Crystal; Case; Method; Remark; Result
bare Ru(0001) surface; "HfCl4 adsorbed on a full inhibitor layer of pyridine (bound by pyridine → pyridine*; 2.5 per nm²), less one molecule per cell,, surface cell area 1.57 nm²"; transition-state theory on optB88-vdW//r2SCAN+rVV10; "not checked against measurements; with estimated vibrations"; "molecular desorption activation energy from the local Arrhenius slope at 250 °C 2.63 eV; log10 of the rate coefficient for molecular desorption in s⁻¹ at 150 °C -13.8; log10 of the rate coefficient for molecular desorption in s⁻¹ at 250 °C -7.8; log10 of the rate coefficient for molecular desorption in s⁻¹ at 350 °C -3.7"
amorphous Si3N4 with 4.3 NH2 and 4.3 NH per nm²; "MoO2Cl2 adsorbed on a full inhibitor layer of hexafluoroacetylacetone (enol) (bound by Hhfac + NH2* → C5HO2F6* + NH3; 1.7 per nm²), less one molecule per cell,, 1.16 nm² cell"; transition-state theory on rev-vdW-DF2//r2SCAN+rVV10; "not checked against measurements; one patch of a glass that a learned potential made; the slab has a lower form; with estimated vibrations"; "molecular desorption activation energy from the local Arrhenius slope at 400 °C 0.84 eV; log10 of the rate coefficient for molecular desorption in s⁻¹ at 250 °C 9.2; log10 of the rate coefficient for molecular desorption in s⁻¹ at 400 °C 11.0; log10 of the rate coefficient for molecular desorption in s⁻¹ at 550 °C 12.1"
amorphous SiO2 with 4.1 OH per 100 Å² of surface; dimethylbis(methylcyclopentadienyl)hafnium adsorbed, surface cell area 1.45 nm²; transition-state theory on rev-vdW-DF2//r2SCAN+rVV10; "not checked against measurements; one patch of a glass that a learned potential made; the slab has a lower form"; "molecular desorption activation energy from the local Arrhenius slope at 250 °C 0.83 eV; log10 of the rate coefficient for molecular desorption in s⁻¹ at 150 °C 7.5; log10 of the rate coefficient for molecular desorption in s⁻¹ at 250 °C 9.4; log10 of the rate coefficient for molecular desorption in s⁻¹ at 350 °C 10.6; log10 of the rate coefficient for molecular desorption in s⁻¹ at 450 °C 11.5"
bare Cu(111); "MoCl5 adsorbed on a full inhibitor layer of ethanol (bound by EtOH → C2H5O* + ½ H2; 4.7 per nm²), less one molecule per cell,, 1.48 nm² cell"; transition-state theory on r2SCAN+rVV10; "not checked against measurements; the inhibitors move aside, over an unknown barrier; with estimated vibrations"; "molecular desorption activation energy from the local Arrhenius slope at 400 °C 3.81 eV; log10 of the prefactor of molecular desorption in s⁻¹ at 400 °C 17.7; log10 of the rate coefficient for molecular desorption in s⁻¹ at 250 °C -19.1; log10 of the rate coefficient for molecular desorption in s⁻¹ at 400 °C -10.9; log10 of the rate coefficient for molecular desorption in s⁻¹ at 550 °C -5.7"
amorphous HfO2 with 6.7 OH per 100 Å² of surface; bis(2,4-dimethylpentadienyl)ruthenium adsorbed, surface cell area 1.19 nm²; transition-state theory on HSE06-D3(BJ)//r2SCAN+rVV10; "not checked against measurements; one patch of a glass that a learned potential made"; "molecular desorption activation energy from the local Arrhenius slope at 250 °C 1.60 eV; log10 of the rate coefficient for molecular desorption in s⁻¹ at 150 °C -1.2; log10 of the rate coefficient for molecular desorption in s⁻¹ at 250 °C 2.4; log10 of the rate coefficient for molecular desorption in s⁻¹ at 350 °C 4.9; log10 of the rate coefficient for molecular desorption in s⁻¹ at 450 °C 6.7"
amorphous Al2O3 with 7.2 OH per 100 Å² of surface; diethylzinc adsorbed, surface cell area 1.11 nm²; transition-state theory on r2SCAN+rVV10; "not checked against measurements; one patch of a glass that a learned potential made; the slab has a lower form"; "molecular desorption activation energy from the local Arrhenius slope at 250 °C 1.03 eV; log10 of the prefactor of molecular desorption in s⁻¹ at 250 °C 17.3; log10 of the rate coefficient for molecular desorption in s⁻¹ at 150 °C 5.1; log10 of the rate coefficient for molecular desorption in s⁻¹ at 250 °C 7.4; log10 of the rate coefficient for molecular desorption in s⁻¹ at 350 °C 9.0; log10 of the rate coefficient for molecular desorption in s⁻¹ at 450 °C 10.1"
bare Mo(110) surface; "MoO2Cl2 adsorbed on a full inhibitor layer of acetic acid (bound by AcOH → C2H3O* + O* + ½ H2; 3.9 per nm²), less one molecule per cell,, surface cell area 1.54 nm²"; transition-state theory on optB88-vdW//r2SCAN+rVV10; "not checked against measurements; with estimated vibrations"; "molecular desorption activation energy from the local Arrhenius slope at 400 °C 2.18 eV; log10 of the rate coefficient for molecular desorption in s⁻¹ at 250 °C -2.9; log10 of the rate coefficient for molecular desorption in s⁻¹ at 400 °C 1.8; log10 of the rate coefficient for molecular desorption in s⁻¹ at 550 °C 4.8"
clean (100) surface of TiN; "HfCl4 adsorbed on a full inhibitor layer of trimethoxy(propyl)silane (bound by Si(nPr)(OMe)3 → SiC5H13O2* + CH3O*; 1.7 per nm²), surface cell area 1.78 nm²"; transition-state theory on r2SCAN+rVV10; "not checked against measurements; its electronic state is in doubt; with estimated vibrations"; "molecular desorption activation energy from the local Arrhenius slope at 250 °C 0.43 eV; log10 of the prefactor of molecular desorption in s⁻¹ at 250 °C 16.5; log10 of the rate coefficient for molecular desorption in s⁻¹ at 150 °C 11.3; log10 of the rate coefficient for molecular desorption in s⁻¹ at 250 °C 12.3; log10 of the rate coefficient for molecular desorption in s⁻¹ at 350 °C 12.9"
bare W(110) surface; "MoCl5 adsorbed on a full inhibitor layer of bis(dimethylamino)dimethylsilane (bound by SiMe2(NMe2)2 → SiC4H12N* + C2H6N*; 1.3 per nm²), surface cell area 1.48 nm²"; transition-state theory on rev-vdW-DF2//r2SCAN+rVV10; "not checked against measurements; the adsorbed precursor is ionized, so this holds only at about one per cell; with estimated vibrations"; "molecular desorption activation energy from the local Arrhenius slope at 400 °C 1.49 eV; log10 of the rate coefficient for molecular desorption in s⁻¹ at 250 °C 2.5; log10 of the rate coefficient for molecular desorption in s⁻¹ at 400 °C 5.7; log10 of the rate coefficient for molecular desorption in s⁻¹ at 550 °C 7.7"
amorphous Ta2O5 with 4.7 OH per nm²; "HfCl4 adsorbed on a full inhibitor layer of trimethoxy(propyl)silane (bound by Si(nPr)(OMe)3 + H* → SiC5H13O2* + CH4O; 1.6 per nm²), 1.27 nm² cell"; transition-state theory on HSE06-D3(BJ)//r2SCAN+rVV10; "not checked against measurements; one patch of a glass that a learned potential made; the slab has a lower form; with estimated vibrations"; "molecular desorption activation energy from the local Arrhenius slope at 250 °C 1.65 eV; log10 of the rate coefficient for molecular desorption in s⁻¹ at 150 °C -2.5; log10 of the rate coefficient for molecular desorption in s⁻¹ at 250 °C 1.2; log10 of the rate coefficient for molecular desorption in s⁻¹ at 350 °C 3.8"